Relaxed structures from a DFT study of SiH3 adsorbed on Si-terminated CoSi2(111) precovered with 3.4 (EtCp) per nm²

They can include metastable forms and reference structures, such as a clean host or a free molecule. Learned potentials proposed many of the starting structures, and made any amorphous part.

A slab (C35Co48H48Si97), relaxed in rev-vdW-DF2 with the first 72 atoms held:
228
Lattice="13.1029 0 0 -6.5515 11.3475 0 0 0 32.5" pbc="T T F"
Si 4.368 0 6
Si 10.919 0 6
Si 1.092 1.891 6
Si 7.643 1.891 6
Si -2.184 3.783 6
Si 4.368 3.783 6
Si 1.092 5.674 6
Si 7.643 5.674 6
Si -2.184 7.565 6
Si 4.368 7.565 6
Si -5.46 9.456 6
Si 1.092 9.456 6
Co 2.184 0 6.772
Co 8.735 0 6.772
Co -1.092 1.891 6.772
Co 5.46 1.891 6.772
Co 2.184 3.783 6.772
Co 8.735 3.783 6.772
Co -1.092 5.674 6.772
Co 5.459 5.674 6.772
Co -4.368 7.565 6.772
Co 2.184 7.565 6.772
Co -1.092 9.456 6.772
Co 5.459 9.456 6.772
Si 0 0 7.544
Si 6.551 0 7.544
Si 3.276 1.891 7.544
Si 9.827 1.891 7.544
Si 0 3.783 7.544
Si 6.551 3.783 7.544
Si -3.276 5.674 7.544
Si 3.276 5.674 7.544
Si 0 7.565 7.544
Si 6.551 7.565 7.544
Si -3.276 9.456 7.544
Si 3.276 9.456 7.544
Si 2.184 0 9.088
Si 8.735 0 9.088
Si -1.092 1.891 9.088
Si 5.46 1.891 9.088
Si 2.184 3.783 9.088
Si 8.735 3.783 9.088
Si -1.092 5.674 9.088
Si 5.459 5.674 9.088
Si -4.368 7.565 9.088
Si 2.184 7.565 9.088
Si -1.092 9.456 9.088
Si 5.459 9.456 9.088
Co 0 0 9.861
Co 6.551 0 9.861
Co 3.276 1.891 9.861
Co 9.827 1.891 9.861
Co 0 3.783 9.861
Co 6.551 3.783 9.861
Co -3.276 5.674 9.861
Co 3.276 5.674 9.861
Co 0 7.565 9.861
Co 6.551 7.565 9.861
Co -3.276 9.456 9.861
Co 3.276 9.456 9.861
Si 4.368 0 10.633
Si 10.919 0 10.633
Si 1.092 1.891 10.633
Si 7.643 1.891 10.633
Si -2.184 3.783 10.633
Si 4.368 3.783 10.633
Si 1.092 5.674 10.633
Si 7.643 5.674 10.633
Si -2.184 7.565 10.633
Si 4.368 7.565 10.633
Si -5.46 9.456 10.633
Si 1.092 9.456 10.633
Si 6.553 0.017 12.171
Si 3.24 1.892 12.181
Si 9.825 1.888 12.172
Si -0.01 3.776 12.167
Si 6.571 3.811 12.182
Si -3.265 5.661 12.185
Si 3.288 5.672 12.167
Si -0.018 7.563 12.181
Si 6.551 7.574 12.176
Si -3.278 9.467 12.172
Si 3.305 9.469 12.175
Si 6.549 11.324 12.186
Co 4.367 0.024 12.937
Co 7.636 1.905 12.949
Co 4.385 3.761 12.926
Co 1.09 5.664 12.921
Co 1.103 9.463 12.898
Co 10.938 0.021 12.982
Co 1.039 1.884 12.966
Co 10.93 3.752 12.98
Co 7.662 5.711 12.961
Co -2.211 7.569 12.978
Co 4.381 7.569 12.956
Co -5.447 9.435 12.962
Si 2.186 3.777 13.645
Si -1.083 9.474 13.64
Si 8.736 0.009 13.668
Si 8.734 3.795 13.678
Si -1.088 5.665 13.663
Si 5.454 5.676 13.681
Si 2.189 7.569 13.655
Si 5.461 9.453 13.731
Si -4.374 11.346 13.67
Si 5.468 1.896 13.753
Si 11.995 1.888 13.828
Si 8.722 7.577 13.808
Si 4.38 0.035 15.233
Si 4.39 3.733 15.233
Si 1.117 5.67 15.215
Si 1.134 9.471 15.182
Si 10.941 0.041 15.323
Si 1.031 1.916 15.282
Si 7.647 1.898 15.261
Si 10.939 3.735 15.309
Si 7.613 5.758 15.287
Si -2.265 7.602 15.286
Si 4.319 7.576 15.314
Si 7.639 9.425 15.285
Co 2.171 0.013 15.936
Co 2.216 3.782 15.909
Co 8.722 3.84 15.937
Co 5.41 5.631 15.945
Co -1.111 5.684 15.931
Co 2.131 7.577 15.947
Co -1.06 9.467 15.906
Co 2.205 11.328 15.943
Co 5.452 9.473 16.01
Co 5.476 1.868 16.19
Co 11.989 1.927 16.319
Co 8.694 7.619 16.275
Si -0.03 7.568 16.508
Si 3.226 1.898 16.598
Si 6.556 3.826 16.615
Si -3.264 5.667 16.615
Si 0.051 11.293 16.607
Si 0.084 3.914 16.743
Si -3.189 9.585 16.718
Si -6.524 11.302 16.664
Si 9.649 1.92 16.818
Si 3.273 5.657 16.802
Si 6.356 7.522 16.852
Si 3.28 9.465 16.86
C 1.538 7.571 17.933
C -1.069 2.586 18.248
C -4.315 8.329 18.198
C -0.539 1.227 18.44
H 7.943 1.836 18.415
C -3.863 6.938 18.392
Si 5.269 1.664 18.51
C 2.311 6.347 18.457
H 4.809 7.385 18.549
H 0.537 7.518 18.456
H 7.79 8.662 18.465
C 2.242 8.794 18.52
H 11.038 2.868 18.586
H 1.655 5.485 18.64
C 8.998 1.991 18.708
C 0.002 3.547 18.689
H 8.489 6.216 18.736
C -3.221 9.23 18.67
H 1.571 9.653 18.682
H 11.86 0.46 18.78
C 5.894 7.374 18.769
H 4.098 0.824 18.963
C 0.745 1.395 19.139
H 6.097 5.133 19.15
C -2.576 7.045 19.099
H 5.087 2.971 19.242
H 8.868 4.206 19.229
H -0.325 4.451 19.22
H -3.486 10.16 19.186
H 6.387 1.004 19.288
C 1.037 2.719 19.326
C -2.222 8.355 19.286
H 2.952 11.205 19.275
H 2.989 3.584 19.436
H -2.013 6.177 19.446
H -0.328 9.33 19.407
H 1.356 0.559 19.483
C 9.175 3.209 19.54
C 6.236 6.144 19.532
H 6.046 9.526 19.505
C 9.499 0.902 19.574
C 2.934 6.886 19.69
C 6.197 8.469 19.73
C 2.857 8.243 19.762
C 2.161 3.307 20.119
C -1.083 8.893 20.09
H 3.396 6.248 20.446
H 0.003 7.029 20.506
H 1.81 4.26 20.554
C 9.945 1.427 20.75
C 9.75 2.871 20.737
H 4.071 9.745 20.692
H -1.456 9.76 20.665
H 3.091 1.466 20.844
C 6.675 6.478 20.783
C 6.656 7.931 20.896
C 3.204 9.105 20.936
C -0.445 7.881 21.041
H 2.367 9.812 21.091
C 2.689 2.409 21.238
H -0.806 3.876 21.364
H 7.265 4.54 21.442
H 9.954 4.833 21.544
H 10.394 0.867 21.572
H 0.356 8.35 21.63
H -1.196 7.479 21.739
H 3.503 2.911 21.781
C 10.166 3.794 21.843
H 6.966 8.49 21.782
C 7.061 5.531 21.878
H 1.888 2.17 21.954
H 4.346 7.681 22.119
C -1.456 3.658 22.224
C 3.478 8.344 22.228
H 8.001 5.873 22.346
H 5.039 5.04 22.535
H 2.613 7.726 22.516
H -1.219 2.638 22.562
H 9.549 3.596 22.74
H -1.195 4.352 23.037
C 5.987 5.397 22.967
H 3.688 9.041 23.053
H 5.788 6.361 23.459
H 6.3 4.681 23.741

A slab (C35Co48H48Si97), relaxed in rev-vdW-DF2 with the first 72 atoms held:
228
Lattice="13.1029 0 0 -6.5515 11.3475 0 0 0 32.5" pbc="T T F"
Si 4.368 0 6
Si 10.919 0 6
Si 1.092 1.891 6
Si 7.643 1.891 6
Si -2.184 3.783 6
Si 4.368 3.783 6
Si 1.092 5.674 6
Si 7.643 5.674 6
Si -2.184 7.565 6
Si 4.368 7.565 6
Si -5.46 9.456 6
Si 1.092 9.456 6
Co 2.184 0 6.772
Co 8.735 0 6.772
Co -1.092 1.891 6.772
Co 5.46 1.891 6.772
Co 2.184 3.783 6.772
Co 8.735 3.783 6.772
Co -1.092 5.674 6.772
Co 5.459 5.674 6.772
Co -4.368 7.565 6.772
Co 2.184 7.565 6.772
Co -1.092 9.456 6.772
Co 5.459 9.456 6.772
Si 0 0 7.544
Si 6.551 0 7.544
Si 3.276 1.891 7.544
Si 9.827 1.891 7.544
Si 0 3.783 7.544
Si 6.551 3.783 7.544
Si -3.276 5.674 7.544
Si 3.276 5.674 7.544
Si 0 7.565 7.544
Si 6.551 7.565 7.544
Si -3.276 9.456 7.544
Si 3.276 9.456 7.544
Si 2.184 0 9.088
Si 8.735 0 9.088
Si -1.092 1.891 9.088
Si 5.46 1.891 9.088
Si 2.184 3.783 9.088
Si 8.735 3.783 9.088
Si -1.092 5.674 9.088
Si 5.459 5.674 9.088
Si -4.368 7.565 9.088
Si 2.184 7.565 9.088
Si -1.092 9.456 9.088
Si 5.459 9.456 9.088
Co 0 0 9.861
Co 6.551 0 9.861
Co 3.276 1.891 9.861
Co 9.827 1.891 9.861
Co 0 3.783 9.861
Co 6.551 3.783 9.861
Co -3.276 5.674 9.861
Co 3.276 5.674 9.861
Co 0 7.565 9.861
Co 6.551 7.565 9.861
Co -3.276 9.456 9.861
Co 3.276 9.456 9.861
Si 4.368 0 10.633
Si 10.919 0 10.633
Si 1.092 1.891 10.633
Si 7.643 1.891 10.633
Si -2.184 3.783 10.633
Si 4.368 3.783 10.633
Si 1.092 5.674 10.633
Si 7.643 5.674 10.633
Si -2.184 7.565 10.633
Si 4.368 7.565 10.633
Si -5.46 9.456 10.633
Si 1.092 9.456 10.633
Si 13.091 0.017 12.178
Si 3.253 1.912 12.186
Si 9.824 1.882 12.172
Si -0.017 3.789 12.169
Si 6.558 3.768 12.173
Si -3.255 5.663 12.174
Si 3.294 5.669 12.184
Si -0.053 7.553 12.175
Si 6.583 7.561 12.161
Si -3.259 9.444 12.172
Si 3.298 9.468 12.187
Si -0.005 11.335 12.174
Co 4.369 0.018 12.938
Co 7.624 1.871 12.948
Co 1.092 5.673 12.931
Co 7.663 5.656 12.911
Co 4.419 7.567 12.932
Co 1.088 9.43 12.919
Co -5.446 9.469 12.901
Co 10.926 0.02 12.999
Co 1.045 1.915 12.976
Co 4.387 3.779 12.958
Co 10.928 3.752 12.998
Co -2.229 7.553 13.085
Si 2.185 0.024 13.639
Si 2.203 7.562 13.619
Si 2.19 3.794 13.682
Si 8.737 3.751 13.661
Si -1.078 5.65 13.67
Si 5.481 5.671 13.704
Si 8.667 7.564 13.742
Si -1.096 9.469 13.679
Si 5.476 9.475 13.702
Si 2.171 11.336 13.658
Si 5.458 1.894 13.759
Si 11.994 1.892 13.83
Si 7.678 5.601 15.179
Si 4.432 7.581 15.227
Si 1.03 9.408 15.231
Si -5.429 9.544 15.165
Si 4.364 0.041 15.251
Si 10.94 0.016 15.335
Si 7.639 1.876 15.263
Si 1.036 1.964 15.291
Si -2.146 3.769 15.344
Si 4.435 3.817 15.272
Si 1.066 5.73 15.26
Si -2.466 7.597 15.438
Co 2.18 0.053 15.915
Co 8.769 3.776 15.934
Co -1.148 5.764 15.922
Co 2.247 7.573 15.87
Co 2.162 11.273 15.918
Co 2.226 3.841 15.957
Co 5.58 5.743 16.043
Co -1.188 9.432 15.953
Co 5.559 9.438 16.019
Co 8.189 7.583 16.121
Co 5.468 1.903 16.175
Co 11.985 1.916 16.305
Si 3.221 1.923 16.596
Si 3.347 5.71 16.59
Si 3.313 9.433 16.599
Si -0.023 11.26 16.591
Si 6.602 3.802 16.672
Si 0.053 3.948 16.739
Si 0.07 7.626 16.718
Si -6.497 11.329 16.666
Si 9.652 1.847 16.806
Si 9.758 5.69 16.758
Si -3.361 9.512 16.787
Si 6.167 7.612 17.266
C -1.13 2.527 18.239
C 8.274 7.617 18.177
C -0.518 1.198 18.406
H 7.982 1.423 18.394
Si 5.208 1.729 18.496
C 9.151 6.392 18.503
C -3.989 8.854 18.539
H 10.971 2.741 18.613
C 0.378 7.646 18.635
C 9.012 1.694 18.687
C -0.113 3.539 18.673
H 1.216 5.529 18.739
H 4.206 7.646 18.653
H 11.914 0.406 18.759
H 4.132 0.74 18.901
H 8.538 5.585 18.929
H -0.673 7.462 18.95
H -4.605 9.675 18.948
C 5.251 7.585 19.014
H 7.498 7.586 18.963
C 0.752 1.431 19.115
C 1.258 6.544 19.114
H 4.832 3.02 19.177
H -0.494 4.42 19.204
H 3.18 10.946 19.192
H 6.364 1.244 19.335
C 0.964 2.766 19.321
H 8.584 3.838 19.299
H 0.473 9.837 19.288
H 5.402 5.351 19.429
C 0.898 8.836 19.365
H 1.409 0.628 19.454
C 9.639 0.636 19.514
H 2.824 3.805 19.468
C -2.967 6.953 19.469
C -3.007 8.309 19.528
C 9.033 2.887 19.568
H 5.58 9.752 19.634
C 5.596 6.365 19.78
C 5.688 8.699 19.889
H -1.565 9.832 19.916
C 2.042 3.401 20.14
H -2.329 6.32 20.092
C 2.107 7.023 20.062
C 1.862 8.444 20.255
C -2.285 9.209 20.478
H 1.607 4.282 20.643
H 2.871 6.447 20.587
C 10.016 1.172 20.71
H 3.144 1.603 20.732
C 9.638 2.577 20.755
C 6.227 6.718 20.941
H -3.023 9.934 20.874
C 6.28 8.175 21.002
H 3.548 9.445 21.113
C 2.669 2.482 21.188
H -1.23 4.225 21.294
H -0.813 7.805 21.289
C 2.485 9.259 21.347
H 1.992 10.241 21.39
H 10.515 0.639 21.521
H 6.835 4.778 21.588
C -1.589 8.502 21.639
H 9.411 4.459 21.732
H 3.446 3.019 21.752
H 6.744 8.745 21.811
H 1.908 2.13 21.901
C 9.908 3.493 21.91
C 6.749 5.798 22
C -1.696 3.722 22.155
H -2.316 7.931 22.239
H -1.164 2.771 22.307
H 7.768 6.112 22.291
H -1.099 9.233 22.298
H 2.967 7.622 22.718
C 2.41 8.57 22.716
H 9.457 3.07 22.825
H -1.532 4.351 23.044
H 4.846 5.417 22.991
H 1.368 8.35 22.994
C 5.854 5.777 23.247
H 2.844 9.212 23.497
H 5.748 6.784 23.678
H 6.268 5.116 24.023

A slab (C35Co48H48Si97), relaxed in rev-vdW-DF2 with the first 72 atoms held:
228
Lattice="13.1029 0 0 -6.5515 11.3475 0 0 0 32.5" pbc="T T F"
Si 4.368 0 6
Si 10.919 0 6
Si 1.092 1.891 6
Si 7.643 1.891 6
Si -2.184 3.783 6
Si 4.368 3.783 6
Si 1.092 5.674 6
Si 7.643 5.674 6
Si -2.184 7.565 6
Si 4.368 7.565 6
Si -5.46 9.456 6
Si 1.092 9.456 6
Co 2.184 0 6.772
Co 8.735 0 6.772
Co -1.092 1.891 6.772
Co 5.46 1.891 6.772
Co 2.184 3.783 6.772
Co 8.735 3.783 6.772
Co -1.092 5.674 6.772
Co 5.459 5.674 6.772
Co -4.368 7.565 6.772
Co 2.184 7.565 6.772
Co -1.092 9.456 6.772
Co 5.459 9.456 6.772
Si 0 0 7.544
Si 6.551 0 7.544
Si 3.276 1.891 7.544
Si 9.827 1.891 7.544
Si 0 3.783 7.544
Si 6.551 3.783 7.544
Si -3.276 5.674 7.544
Si 3.276 5.674 7.544
Si 0 7.565 7.544
Si 6.551 7.565 7.544
Si -3.276 9.456 7.544
Si 3.276 9.456 7.544
Si 2.184 0 9.088
Si 8.735 0 9.088
Si -1.092 1.891 9.088
Si 5.46 1.891 9.088
Si 2.184 3.783 9.088
Si 8.735 3.783 9.088
Si -1.092 5.674 9.088
Si 5.459 5.674 9.088
Si -4.368 7.565 9.088
Si 2.184 7.565 9.088
Si -1.092 9.456 9.088
Si 5.459 9.456 9.088
Co 0 0 9.861
Co 6.551 0 9.861
Co 3.276 1.891 9.861
Co 9.827 1.891 9.861
Co 0 3.783 9.861
Co 6.551 3.783 9.861
Co -3.276 5.674 9.861
Co 3.276 5.674 9.861
Co 0 7.565 9.861
Co 6.551 7.565 9.861
Co -3.276 9.456 9.861
Co 3.276 9.456 9.861
Si 4.368 0 10.633
Si 10.919 0 10.633
Si 1.092 1.891 10.633
Si 7.643 1.891 10.633
Si -2.184 3.783 10.633
Si 4.368 3.783 10.633
Si 1.092 5.674 10.633
Si 7.643 5.674 10.633
Si -2.184 7.565 10.633
Si 4.368 7.565 10.633
Si -5.46 9.456 10.633
Si 1.092 9.456 10.633
Si 6.552 0.017 12.17
Si 3.238 1.892 12.18
Si 9.825 1.888 12.172
Si -0.011 3.777 12.167
Si 6.57 3.811 12.182
Si -3.266 5.662 12.185
Si 3.287 5.673 12.167
Si -0.019 7.563 12.181
Si 6.55 7.575 12.176
Si -3.279 9.467 12.172
Si 3.304 9.469 12.175
Si 6.548 11.324 12.186
Co 4.366 0.025 12.936
Co 7.635 1.906 12.949
Co 4.384 3.761 12.926
Co 1.088 5.665 12.922
Co 1.102 9.464 12.898
Co 10.937 0.021 12.982
Co 1.038 1.884 12.966
Co 10.929 3.752 12.98
Co 7.661 5.712 12.962
Co -2.212 7.569 12.978
Co 4.379 7.569 12.956
Co -5.448 9.436 12.962
Si 2.184 3.777 13.645
Si -1.084 9.475 13.64
Si 8.736 0.009 13.667
Si 8.733 3.796 13.677
Si -1.089 5.665 13.665
Si 5.453 5.676 13.679
Si 2.188 7.569 13.655
Si 5.46 9.453 13.733
Si -4.375 11.346 13.669
Si 5.467 1.896 13.752
Si 11.993 1.889 13.828
Si 8.721 7.578 13.809
Si 4.378 0.036 15.232
Si 4.387 3.733 15.233
Si 1.114 5.671 15.216
Si 1.132 9.472 15.181
Si 10.94 0.04 15.323
Si 1.029 1.917 15.282
Si 7.646 1.899 15.261
Si 10.937 3.736 15.309
Si 7.61 5.76 15.288
Si -2.267 7.603 15.287
Si 4.317 7.577 15.314
Si 7.638 9.426 15.284
Co 2.17 0.015 15.935
Co 2.213 3.783 15.91
Co 8.719 3.842 15.935
Co 5.406 5.631 15.941
Co -1.114 5.685 15.934
Co 2.129 7.579 15.947
Co -1.061 9.468 15.905
Co 2.204 11.33 15.943
Co 5.452 9.472 16.013
Co 5.474 1.869 16.19
Co 11.986 1.927 16.319
Co 8.692 7.621 16.276
Si -0.032 7.569 16.509
Si 3.224 1.899 16.598
Si 6.554 3.826 16.611
Si -3.268 5.668 16.614
Si 0.05 11.294 16.607
Si 0.081 3.915 16.744
Si -3.191 9.587 16.715
Si -6.526 11.301 16.666
Si 9.647 1.922 16.817
Si 3.27 5.659 16.803
Si 6.353 7.519 16.853
Si 3.279 9.467 16.86
C 1.537 7.574 17.933
C -1.072 2.587 18.248
C -4.324 8.346 18.198
C -0.544 1.228 18.44
H 7.94 1.839 18.412
C -3.884 6.953 18.398
H 7.781 8.689 18.449
Si 5.268 1.661 18.509
C 2.31 6.351 18.459
H 0.535 7.522 18.456
C 2.241 8.798 18.518
H 11.034 2.87 18.586
H 1.653 5.488 18.644
H 4.811 7.39 18.553
C 8.993 1.999 18.705
C -0.001 3.547 18.689
H 8.466 6.232 18.734
C -3.224 9.24 18.668
H 1.57 9.657 18.681
H 11.855 0.46 18.779
C 5.896 7.353 18.771
H 4.097 0.82 18.962
C 0.739 1.395 19.14
H 6.047 5.103 19.116
C -2.596 7.052 19.104
H 5.085 2.967 19.244
H 8.851 4.216 19.216
H -0.326 4.452 19.219
H -3.482 10.175 19.179
H 6.386 1.002 19.287
C 1.033 2.718 19.326
C -2.232 8.36 19.287
H 2.955 11.218 19.283
H 2.986 3.58 19.438
H -0.335 9.328 19.402
H 1.349 0.558 19.484
C 9.164 3.222 19.532
C 6.207 6.104 19.516
H -2.039 6.181 19.453
H 6.086 9.489 19.547
C 9.497 0.916 19.577
C 2.934 6.891 19.69
C 2.858 8.248 19.76
C 6.215 8.425 19.753
C 2.158 3.303 20.119
C -1.088 8.893 20.087
H 3.396 6.255 20.447
H -0.007 7.025 20.496
H 1.808 4.256 20.557
C 9.738 2.892 20.731
H 4.082 9.747 20.682
H -1.457 9.76 20.666
C 9.94 1.449 20.751
H 3.083 1.457 20.84
C 6.639 6.407 20.777
C 6.653 7.859 20.913
C 3.21 9.114 20.93
C -0.45 7.878 21.035
H 2.378 9.828 21.08
C 2.684 2.401 21.236
H -0.833 3.953 21.351
H 7.196 4.451 21.413
H 9.91 4.857 21.539
H 10.389 0.895 21.576
H 0.355 8.343 21.62
H -1.199 7.477 21.736
H 3.5 2.899 21.781
C 10.143 3.821 21.836
H 6.965 8.395 21.812
C 6.977 5.432 21.863
H 1.883 2.163 21.953
H 4.342 7.692 22.124
C -1.475 3.711 22.21
C 3.477 8.359 22.227
H 4.923 4.942 22.414
H 7.895 5.758 22.382
H -1.216 2.693 22.535
H 2.609 7.747 22.516
H 9.534 3.611 22.735
C 5.853 5.275 22.899
H -1.225 4.401 23.03
H 3.688 9.06 23.048
H 5.642 6.225 23.413
H 6.125 4.531 23.663

A slab (C35Co48H48Si97), relaxed in rev-vdW-DF2 with the first 72 atoms held:
228
Lattice="13.1029 0 0 -6.5515 11.3475 0 0 0 32.5" pbc="T T F"
Si 4.368 0 6
Si 10.919 0 6
Si 1.092 1.891 6
Si 7.643 1.891 6
Si -2.184 3.783 6
Si 4.368 3.783 6
Si 1.092 5.674 6
Si 7.643 5.674 6
Si -2.184 7.565 6
Si 4.368 7.565 6
Si -5.46 9.456 6
Si 1.092 9.456 6
Co 2.184 0 6.772
Co 8.735 0 6.772
Co -1.092 1.891 6.772
Co 5.46 1.891 6.772
Co 2.184 3.783 6.772
Co 8.735 3.783 6.772
Co -1.092 5.674 6.772
Co 5.459 5.674 6.772
Co -4.368 7.565 6.772
Co 2.184 7.565 6.772
Co -1.092 9.456 6.772
Co 5.459 9.456 6.772
Si 0 0 7.544
Si 6.551 0 7.544
Si 3.276 1.891 7.544
Si 9.827 1.891 7.544
Si 0 3.783 7.544
Si 6.551 3.783 7.544
Si -3.276 5.674 7.544
Si 3.276 5.674 7.544
Si 0 7.565 7.544
Si 6.551 7.565 7.544
Si -3.276 9.456 7.544
Si 3.276 9.456 7.544
Si 2.184 0 9.088
Si 8.735 0 9.088
Si -1.092 1.891 9.088
Si 5.46 1.891 9.088
Si 2.184 3.783 9.088
Si 8.735 3.783 9.088
Si -1.092 5.674 9.088
Si 5.459 5.674 9.088
Si -4.368 7.565 9.088
Si 2.184 7.565 9.088
Si -1.092 9.456 9.088
Si 5.459 9.456 9.088
Co 0 0 9.861
Co 6.551 0 9.861
Co 3.276 1.891 9.861
Co 9.827 1.891 9.861
Co 0 3.783 9.861
Co 6.551 3.783 9.861
Co -3.276 5.674 9.861
Co 3.276 5.674 9.861
Co 0 7.565 9.861
Co 6.551 7.565 9.861
Co -3.276 9.456 9.861
Co 3.276 9.456 9.861
Si 4.368 0 10.633
Si 10.919 0 10.633
Si 1.092 1.891 10.633
Si 7.643 1.891 10.633
Si -2.184 3.783 10.633
Si 4.368 3.783 10.633
Si 1.092 5.674 10.633
Si 7.643 5.674 10.633
Si -2.184 7.565 10.633
Si 4.368 7.565 10.633
Si -5.46 9.456 10.633
Si 1.092 9.456 10.633
Si 6.553 0.017 12.171
Si 3.239 1.892 12.181
Si 9.825 1.888 12.172
Si -0.011 3.777 12.167
Si 6.571 3.811 12.182
Si -3.266 5.662 12.185
Si 3.287 5.673 12.167
Si -0.018 7.563 12.181
Si 6.551 7.575 12.176
Si -3.278 9.467 12.172
Si 3.304 9.469 12.175
Si 6.548 11.324 12.186
Co 4.367 0.025 12.937
Co 7.635 1.906 12.949
Co 4.384 3.761 12.926
Co 1.089 5.665 12.922
Co 1.102 9.464 12.898
Co 10.937 0.021 12.982
Co 1.039 1.884 12.966
Co 10.929 3.752 12.98
Co 7.661 5.712 12.962
Co -2.212 7.569 12.978
Co 4.38 7.569 12.956
Co -5.448 9.436 12.962
Si 2.185 3.777 13.645
Si -1.083 9.475 13.64
Si 8.736 0.009 13.668
Si 8.733 3.796 13.677
Si -1.088 5.665 13.665
Si 5.454 5.676 13.68
Si 2.188 7.569 13.655
Si 5.46 9.453 13.732
Si -4.374 11.346 13.669
Si 5.468 1.896 13.753
Si 11.994 1.889 13.828
Si 8.722 7.578 13.808
Si 4.379 0.036 15.232
Si 4.388 3.733 15.233
Si 1.115 5.671 15.216
Si 1.133 9.472 15.182
Si 10.941 0.04 15.323
Si 1.029 1.917 15.282
Si 7.646 1.899 15.261
Si 10.938 3.735 15.309
Si 7.611 5.76 15.288
Si -2.266 7.603 15.287
Si 4.318 7.577 15.314
Si 7.639 9.426 15.284
Co 2.17 0.015 15.935
Co 2.214 3.783 15.91
Co 8.72 3.842 15.936
Co 5.407 5.632 15.943
Co -1.112 5.685 15.933
Co 2.13 7.579 15.947
Co -1.061 9.468 15.905
Co 2.205 11.33 15.943
Co 5.452 9.472 16.012
Co 5.475 1.869 16.19
Co 11.987 1.927 16.319
Co 8.693 7.621 16.276
Si -0.031 7.569 16.509
Si 3.225 1.899 16.598
Si 6.554 3.827 16.612
Si -3.267 5.668 16.614
Si 0.051 11.294 16.607
Si 0.082 3.914 16.743
Si -3.19 9.586 16.716
Si -6.525 11.302 16.665
Si 9.647 1.922 16.818
Si 3.271 5.658 16.803
Si 6.354 7.52 16.854
Si 3.28 9.467 16.86
C 1.538 7.572 17.933
C -1.071 2.586 18.248
C -4.321 8.344 18.198
C -0.543 1.227 18.44
H 7.94 1.843 18.415
C -3.879 6.951 18.396
Si 5.269 1.661 18.51
C 2.311 6.349 18.459
H 0.537 7.52 18.456
H 7.785 8.686 18.451
C 2.243 8.797 18.519
H 11.036 2.87 18.586
H 1.654 5.487 18.644
H 4.813 7.389 18.554
C 8.994 2 18.708
C 0 3.546 18.689
H 8.47 6.23 18.734
C -3.222 9.239 18.669
H 1.571 9.655 18.681
H 11.855 0.459 18.779
C 5.898 7.361 18.772
H 4.096 0.824 18.963
C 0.74 1.393 19.139
H 6.067 5.114 19.131
C -2.592 7.051 19.102
H 5.092 2.966 19.245
H 8.86 4.217 19.22
H -0.325 4.451 19.219
H -3.48 10.173 19.18
H 6.386 0.997 19.286
C 1.034 2.717 19.326
C -2.229 8.359 19.287
H 2.95 11.217 19.283
H 2.989 3.577 19.437
H -0.332 9.327 19.405
H 1.35 0.556 19.483
C 9.169 3.222 19.535
C 6.22 6.119 19.525
H -2.034 6.179 19.45
H 6.076 9.503 19.533
C 9.496 0.915 19.578
C 2.935 6.889 19.69
C 6.213 8.441 19.746
C 2.859 8.247 19.76
C 2.16 3.302 20.119
C -1.085 8.891 20.089
H 3.397 6.253 20.447
H -0.006 7.022 20.496
H 1.811 4.255 20.555
C 9.744 2.889 20.733
H 4.081 9.747 20.682
H -1.454 9.757 20.668
C 9.941 1.446 20.751
H 3.082 1.456 20.843
C 6.654 6.433 20.782
C 6.658 7.885 20.908
C 3.211 9.112 20.931
C -0.447 7.874 21.035
H 2.377 9.823 21.084
C 2.684 2.401 21.237
H -0.82 3.934 21.353
H 7.221 4.483 21.427
H 9.928 4.854 21.539
H 10.391 0.89 21.576
H 0.358 8.338 21.621
H -1.197 7.473 21.735
H 3.5 2.898 21.782
C 10.154 3.817 21.837
H 6.97 8.43 21.802
C 7.009 5.468 21.872
H 1.882 2.164 21.954
H 4.349 7.69 22.12
C -1.465 3.698 22.213
C 3.483 8.356 22.227
H 7.936 5.8 22.371
H -1.213 2.679 22.541
H 4.966 4.979 22.465
H 2.616 7.742 22.517
H 9.543 3.612 22.736
C 5.904 5.322 22.929
H -1.211 4.389 23.031
H 3.695 9.056 23.048
H 5.699 6.277 23.434
H 6.192 4.589 23.698
